tetragonal KNaTl2Cl8 in I-4, -1% [100] uniaxial strain
functional: DFT-HSE06
theoretical minimum direct energy gap: 3.492 eV

Mn7Ge in Fm-3m
functional: DFT-PBEsol
remark: doubtful
average DOS within approximately ±0.2 eV of the Fermi level: 1.227 states/eV per atom
electron spin polarization in an energy window around EF: 15.27 %
isotropic shear modulus μ (Hill approximation): 75.73 GPa
VRH Young's modulus: 201.7 GPa
elastic constant C11: 232.1 GPa
elastic constant C12: 183.7 GPa